Hf2Bi in P6_3/mmc by PBEsol -> theoretical density 13.45 g cm⁻³, E_compound − E_competing phases 128 meV atom⁻¹, DOS at EF 0.62 per eV per atom
Ta2O5 in C2/m by r2SCAN -> theoretical density 7.95 g cm⁻³, E_compound − E_competing phases 40 meV atom⁻¹, E_coh per atom 7.35 eV/atom [expt.: Ta2O5 (orthorhombic): density = 8.27 g/cm³; Ta2O5 (rhombic): cohesive energy = 7.1745 eV per atom (0 K)]
LaOs in P6_3/mmc by LDA -> theoretical density 11.06 g cm⁻³, E_compound − E_competing phases 66 meV atom⁻¹, DOS at EF 0.42 per eV per atom
Ta3MoS8 in Cm by r2SCAN+rVV10 -> theoretical density 6.47 g cm⁻³, E_compound − E_competing phases 7 meV atom⁻¹, E_coh per atom 5.79 eV/atom, DOS at EF 0.23 per eV per atom
monoclinic LaTaO4 in P21/c by r2SCAN -> theoretical density 7.78 g cm⁻³, E_compound − E_competing phases -54 meV atom⁻¹, E_coh per atom 7.40 eV/atom
Ba5Sc2Nb14O23F2 in I4/mmm by r2SCAN -> theoretical density 6.53 g cm⁻³, E_compound − E_competing phases 36 meV atom⁻¹, E_coh per atom 6.63 eV/atom, DOS at EF 0.15 per eV per atom
RbPb2BiSe4 in R-3m by r2SCAN -> theoretical density 6.79 g cm⁻³, E_compound − E_competing phases 4 meV atom⁻¹, E_coh per atom 3.13 eV/atom
HfTaCo3Ga in P6_3mc, no spin by r2SCAN -> theoretical density 12.56 g cm⁻³, E_coh per atom 5.46 eV/atom, DOS at EF 0.936 per eV per atom
AlIrV2O8 in Cmm2 by r2SCAN+U -> theoretical density 6.42 g cm⁻³, E_compound − E_competing phases 71 meV atom⁻¹, DOS at EF 0.02 per eV per atom
Hf2SiAs3 in P-4m2 by r2SCAN -> theoretical density 9.33 g cm⁻³, E_coh per atom 5.13 eV/atom, DOS at EF 0.267 per eV per atom
perovskite YScO3 by r2SCAN -> theoretical density 4.93 g cm⁻³, E_compound − E_competing phases 15 meV atom⁻¹, E_coh per atom 7.19 eV/atom [expt.: density = 4.931 g/cm³ (perovskite, from unit-cell volume)]
Fe4Ni5Al10 in I4/m by PBEsol -> theoretical density 5.74 g cm⁻³, E_compound − E_competing phases 19 meV atom⁻¹, DOS at EF 0.48 per eV per atom
SnSi7 in P-43m by r2SCAN -> theoretical density 3.01 g cm⁻³, E_compound − E_competing phases 80 meV atom⁻¹, E_coh per atom 4.41 eV/atom
Y10O9(O2)6 in C2/m by r2SCAN+rVV10 -> theoretical density 5.13 g cm⁻³, E_compound − E_competing phases 38 meV atom⁻¹, E_coh per atom 6.48 eV/atom
Th4Os3 in I-43d by r2SCAN -> theoretical density 14.36 g cm⁻³, E_coh per atom 7.18 eV/atom, DOS at EF 0.21 per eV per atom
LaCoSi in P213 by r2SCAN -> theoretical density 6.33 g cm⁻³, E_compound − E_competing phases 53 meV atom⁻¹, E_coh per atom 5.03 eV/atom, DOS at EF 0.40 per eV per atom